Computed values

Within SevenNet-l3i5+D3(BJ) (machine-learned potential), orthorhombic SiSeS (#24) is found to have a G<sub>VRH</sub> of 18.45 GPa, an aggregate Young's modulus Y (VRH) of 45.32 GPa, an enthalpy of mixing ΔH<sub>mix</sub> from the I-42d end members SiS<sub>2</sub> and SiSe<sub>2</sub> of 6.590 meV/atom, a Poisson's ratio (Voigt–Reuss–Hill average) of 0.229, a polycrystalline longitudinal sound velocity of 3.962 km s⁻¹ and an aggregate shear-wave velocity V<sub>S</sub> of 2.350 km s⁻¹. Within r2SCAN+D3(BJ), an atomically thin sheet of hexagonal InS (#187) (2L) is found to have an ionization potential (IP) of 6.35 eV. triclinic ordered Sn<sub>0.5</sub>Si<sub>0.25</sub>Ge<sub>0.25</sub>O<sub>2</sub> (#1) was studied in DFT (PBEsol), where its enthalpy of mixing ΔH<sub>mix</sub> from the Pc end members SnSiO<sub>4</sub> and SnGeO<sub>4</sub> equals 2.586 meV/atom. The (001) surface of rock-salt PbTe (Fm-3m) (16.1 Å film) was studied in WC, where its ionization potential (IP) equals 4.54 eV. In experiments on PbTe (Fm-3m), the ionisation energy is 5 eV (sum of gap and electron affinity). trigonal NaLi<sub>2</sub>Ga<sub>3</sub>S<sub>3</sub>Se<sub>3</sub> (#157) was studied in RPBE (remark: doubtful: it includes the strain energy of another functional's geometry), where its enthalpy of mixing ΔH<sub>mix</sub> from the P3m1 end members LiGaSSe and NaGaSSe equals 10.98 meV/atom. triclinic Ni<sub>4</sub>BiAs<sub>3</sub>P<sub>4</sub> (#1) was studied in DFT (r2SCAN) (remark: doubtful: it includes the strain energy of another functional's geometry), where its enthalpy of mixing ΔH<sub>mix</sub> from the Pca21 end members NiAsP and NiBiP equals 40.05 meV/atom. Within HSE06@PBE, the (010) surface of AgTlTe (Pnma) (9.7 Å film) is found to have an ionization potential (IP) of 4.94 eV. the (100) orthorhombic ordered InP<sub>0.5</sub>As<sub>0.5</sub> surface (#31) (8.6 Å thick film) was studied in hybrid DFT (HSE06), where its calculated smallest valence-to-conduction band gap at the same k-point equals 1.645 eV. Within DFT (PBEsol), hexagonal Mg<sub>2</sub>PCl (#187) is found to have an atomic volume of 22.4 Å3/atom. Within PBE+SOC, the (110) orthorhombic ordered Ga<sub>0.5</sub>Al<sub>0.5</sub>As surface (#31) (3.6 Å thick film) is found to have an EA of 4.70 eV. Within HSEsol, the (111) cubic Ag<sub>2</sub>O surface (10.9 Å thick film) is found to have an EA of 4.33 eV. A neutral phosphorus monovacancy (VP) in trigonal PtPBr (#156) (27-atom simulation cell) was studied in rev-vdW-DF2 (remark: doubtful), where its density of states within about 0.4 eV of the Fermi energy equals 0.368 states/eV per atom. Sc substituting for La in Ba2LaNbO6 (C2/m) (1 in 4) was studied in vdW-DF (remark: doubtful: it includes the strain energy of another functional's geometry), where its substitution energy equals -0.55 eV. Within PBE+D3(BJ), a sheet of InGaSeTe (P3m1) (2 layers) is found to have a ⟨d<sub>NN</sub>⟩ of 2.643 Å, a thickness between the outermost atoms of 13.69 Å and an average layer-to-layer distance of 8.594 Å. Within rev-vdW-DF2, NbMo3Se5Te3 (P3m1) is found to have a lattice constant a of 3.424 Å and a cell length c of 26.67 Å. Within DFT (PBEsol), neutral antisite gallium on the phosphorus sublattice (GaP) (next to 3 Al and 1 Ga) in rhombohedral ordered In<sub>0.25</sub>Ga<sub>0.25</sub>Al<sub>0.5</sub>P (#160) (32-atom simulation cell) is found to have a mean outward displacement of first-shell atoms from the defect site of 0.098 Å and a largest displacement of a host atom of 0.116 Å. orthorhombic IrSbTe (#29) was studied in PET-OMat-S (machine-learned potential), where its ΔH<sub>f</sub> equals -0.41 eV atom⁻¹. WRuO4 (Cmmm) was studied in DFT (PBE), where its lattice constant a equals 6.817 Å, its cell parameter along the b axis equals 6.909 Å, its cell length c equals 2.830 Å, its calculated density equals 8.693 g/cm³, its ⟨d<sub>NN</sub>⟩ equals 1.977 Å and its separation of the closest pair of atoms equals 1.939 Å. Within DFT (PBE), cubic Y<sub>4</sub>NiPt<sub>3</sub>Sb<sub>4</sub> (#215) is found to have a calculated band gap of 0.28 eV. Within HSE06@PBE, the (001) surface of HfZrO4 (P21/c) (8.1 Å film) is found to have an ionization potential (IP) of 7.54 eV. Within DFT (PBEsol), a neutral tungsten monovacancy (VW) (next to 8 Ge and 2 Si) in monoclinic WGeSi (#8) (36-atom simulation cell) is found to have a density of states within about 0.4 eV of the Fermi energy of 0.193 states/eV per atom. triclinic ordered Mg<sub>0.25</sub>Zn<sub>0.75</sub>SiN<sub>2</sub> (#1) was studied in DFT (PBEsol), where its Zn–neighbour distance averaged over the 4 closest atoms equals 2.040 Å. Within optB88-vdW, the (010) monoclinic LiLa<sub>2</sub>RuO<sub>6</sub> surface (#14) (11.6 Å thick film) (remark: not the ground state) is found to have a largest local magnetic moment (spin contribution) of 1.784 μ_B. An arsenic substitutional on lead (AsPb) in trigonal Ag<sub>5</sub>Pb<sub>2</sub>O<sub>6</sub> (#162) (16.7% As doping) was studied in DFT (PBE), where its lattice constant a equals 5.999 Å, its cell length c equals 6.465 Å, its average bond length at the dopant site (6 nearest neighbors) equals 1.927 Å and its relative change in mean atomic volume equals -2.448 %.